First-principles data

r²SCAN+rVV10//rev-vdW-DF2 gives the reaction CN* → C* + N* on Al/Cu-terminated θ-CuAl2(101) (remark: the same calculation in rev-vdW-DF2 missed its lab check; the saddle has no imaginary mode on a rigid slab; the surface itself rearranges) an intrinsic activation energy of the surface step, from the adsorbed reactant of 1.76 eV.
DFT (r2SCAN) gives oxygen at the (001) twist boundary (Σ5) of fcc iridium (substituted for Ir, areal solute concentration 2.71 atoms/nm²) a nearest-neighbor O-Ir distance (shortest) of 1.98 Å, a Bader charge on the oxygen solute of -0.87 e and an expansion normal to the boundary relative to the clean boundary of -0.06 Å.